PBEsol ΔSCF on r²SCAN geometries gives a Ti atom (bonded to 5 N at 2.04 to 2.13 Å and 1 O at 2.24 Å; bonded to the added O; 2.3 Å into the electrode from the electrode's outer plane that the polarization points away from) at O on N's site (3.5 Å into the electrode from the electrode's outer plane that the polarization points towards) in a stack of TiN(111)/orthorhombic Hf0.5Zr0.5O2/TiN(111) stack (remark: atoms' shifts narrowly missed their lab check; one small model of the interface; the stack's own moments are left out) a XPS binding-energy shift of Ti 2p from the same atom's defect-free value of -0.07 eV, a Ti 2p ΔBE, initial-state part (with defect minus without, same atom) of -0.04 eV and a final-state relaxation contribution to the Ti 2p BE shift vs. the same atom with no defect of -0.03 eV.
r²SCAN ΔSCF predicts that titanium at the hafnium position complexed with tin at the hafnium position (Ti_Hf–Sn_Hf) in monoclinic HfO2 [P21/c] (charge 0, atom: Ti with 7 O at 1.90 to 2.31 Å, part of the defect) (remark: such values missed their lab check, which had only other elements) has a Ti 2p core-level binding energy shift relative to substitutional Ti on the Hf site in charge state 0 of -0.03 eV, a Ti 2p BE shift due to initial-state effects, relative to the Ti-on-Hf defect at q = 0 of -0.03 eV and a final-state contribution to the Ti 2p core-level shift relative to Ti on the Hf site in charge state 0 of 0.00 eV.
HSE06 ΔSCF on r²SCAN geometries predicts that platinum at the titanium position (Pt_Ti) in rutile TiO2 (charge -2, atom: Ti with 6 O at 1.89 to 2.00 Å, 3.6 Å from the defect) (remark: such values missed their lab check, which had only other elements; the ground state's spin is unsure; less sure, as charge may have moved towards the hole) has a Ti 2p core-level shift (CLS) referenced to the ideal bulk crystal of -2.85 eV.